First-principles data

[PBE0-1/3] Cd3Hg2Se4Te (space group Imm2, orthorhombic): computed band gap = 1.74 eV